Within r²SCAN+rVV10, a single Mo atom adsorbed on a pseudomorphic Pd bilayer on W(110) (remark: the adatom is metastable, as it's lower once it enters or rearranges the surface; the added element's arrangement is assumed) is found to have a shortest interatomic distance to Pd at the equilibrium adsorption site (lowest in energy) of 2.34 Å, a Δz from the clean surface's topmost atom, at the most stable binding site of 1.20 Å, a QTAIM (Bader) charge at the minimum-energy site of 0.90 e and an absolute Hirshfeld spin moment of the adatom at its most stable site of 1.33 μ_B.
an isolated Zn adatom at the B-type step (triangular microfacet) on Pd(111) was studied in GGA-PBEsol (remark: the program warned about an electronic state), where its dNN(Pd) at the step foot equals 2.45 Å, its atoms-in-molecules (Bader) charge at the step foot equals 0.42 e and its magnitude of the Hirshfeld spin moment at the step's foot equals 0.00 μ_B.
Within r²SCAN+rVV10, a single Mo atom adsorbed on a pseudomorphic Pd bilayer on Cu(100) (remark: a lower site may have been missed; the adatom is partly embedded, or the surface buckles under it; probably depends on the cell's size; functionals disagree on its spin; the added element's arrangement is assumed) is found to have a shortest interatomic distance to Pd at the equilibrium adsorption site (lowest in energy) of 2.45 Å, a Δz from the clean surface's topmost atom, at the most stable binding site of 1.57 Å, a QTAIM (Bader) charge at the minimum-energy site of 0.87 e and an absolute Hirshfeld spin moment of the adatom at its most stable site of 2.04 μ_B.